SiCl₄(ads) → SiCl₃(ads) + Cl(ads) on Si-terminated RhSi(011) (MnP type, axes b < a < c) / rev-vdW-DF2 (remark: not checked against measurements) / ΔE of reaction with adsorbates at infinite separation: -1.37 eV